rhombohedral Al4Hf2NbC6 (R-3m), In(Al) defect (4-fold site), substitution level 1/16 by r2SCAN → a 3.297 Å, c 48.95 Å, mean dopant-site bond length (CN = 4) 2.212 Å, atomic volume change ΔΩ/Ω_0 1.241 %
hexagonal CdZn2S2Se (P63mc) by HSE06 → a 4.002 Å, c 19.75 Å
cuprite Cu2O, Bi(Cu) defect, substitution level 1/16 by r2SCAN → a 4.341 Å, mean dopant-site bond length (CN = 2) 2.344 Å, atomic volume change ΔΩ/Ω_0 6.186 %
orthorhombic SrLuCuSe3 (Cmcm), S(Se) defect (5-fold site), substitution level 1/18 by r2SCAN → a 4.034 Å, b lattice parameter 13.50 Å, c 10.43 Å, ⟨d_NN⟩ at the dopant site 2.307 Å, atomic volume change ΔΩ/Ω_0 -0.478 %
Hf2VC3 (P-3m1), Ge substituting for C (next to 3 Hf and 3 V), 1 in 12 by r2SCAN → a 3.261 Å, c 7.693 Å, atomic volume change ΔΩ/Ω_0 5.084 %
Zr3Co8In (P3m1), Hf substituting for Zr (next to 12 Co and 4 Zr), 16.7% Hf by PBEsol → a 4.806 Å, c 7.886 Å, mean dopant-site bond length (CN = 16) 2.853 Å, atomic volume change ΔΩ/Ω_0 -0.173 %
A15 Nb3Rh, Sb(Nb) defect, substitution level 1/24 by r2SCAN → a 5.153 Å, mean dopant-site bond length (CN = 14) 3.020 Å, atomic volume change ΔΩ/Ω_0 0.263 %
tetragonal HfWTi2O8 (P-4m2), N(O) defect (next to 1 Ti and 2 W), 3.12% N doping by r2SCAN → a 3.897 Å, c 9.614 Å, mean dopant-site bond length (CN = 3) 1.937 Å, atomic volume change ΔΩ/Ω_0 2.476 %